First-principles data

- Na2HgPb (Fm-3m): r2SCAN+rVV10 net spin moment 0.0 μB/atom
- trigonal IST (In₃SbTe₂) (P-3m1): r2SCAN+rVV10 net spin moment 0.0 μB/atom
- monoclinic RbNaTiO₃ (C2/c): r2SCAN meta-GGA net spin moment 0.0 μB/atom
- orthorhombic MgGa₂ (Imma): r2SCAN meta-GGA net spin moment 0.0 μB/atom
- tetragonal BeAl₂Po₄ (I-4): r2SCAN+rVV10 net spin moment 0.0 μB/atom
- trigonal MgRh₄Ir₄ (P-3m1): r2SCAN meta-GGA net spin moment 0.0 μB/atom
- MoCoP (P4/nmm): DFT (PBEsol) net spin moment 0.0 μB/atom
- NbOF3 (Cmcm): r2SCAN+rVV10 net spin moment 0.0 μB/atom
- triclinic NaI·2H₂O (P-1): r2SCAN+rVV10 net spin moment 0.0 μB/atom
- tetragonal Mg₂SnSiP₄ (I-4): r2SCAN meta-GGA net spin moment 0.0 μB/atom
- hexagonal TiNbAl (P6₃/mmc): r2SCAN meta-GGA net spin moment 0.0 μB/atom
- tetragonal BaCd₂Pb₂ (I4/mmm): r2SCAN meta-GGA net spin moment 0.0 μB/atom
- rhombohedral SnCl₃ (R-3): r2SCAN meta-GGA net spin moment 0.0 μB/atom
- hexagonal Ni₃ZnGa₂ (P6/mmm): r2SCAN meta-GGA net spin moment 0.0 μB/atom
- trigonal LiScSe₂ (P3m1): r2SCAN meta-GGA net spin moment 0.0 μB/atom
- TbPb2Bi (P4/mmm): r2SCAN+rVV10 (remark: 4f moments left out) net spin moment 0.0 μB/atom
- Sr2SnSiO6 (Fm-3m): r2SCAN meta-GGA net spin moment 0.0 μB/atom
- tetragonal Tl₂BrF (I4/mcm): rev-vdW-DF2 net spin moment 0.0 μB/atom
- orthorhombic tellurium tetrachloride (TeCl₄) (Fdd2): r2SCAN+rVV10 net spin moment 0.0 μB/atom
- orthorhombic Zn₂(TeO₃)Cl₂ (Pccn): r2SCAN+rVV10 net spin moment 0.0 μB/atom
- cubic Rb₂AgBiF₆ (Fm-3m): r2SCAN+rVV10 net spin moment 0.0 μB/atom
- rhombohedral AlCrO₃ (R3c): r2SCAN meta-GGA net spin moment 0.6 μB/atom
- Mg2IrH4 (Imm2): r2SCAN meta-GGA net spin moment 0.0 μB/atom
- monoclinic Tl₃(OH)₂Cl (C2/m): vdW-DF-cx net spin moment 0.0 μB/atom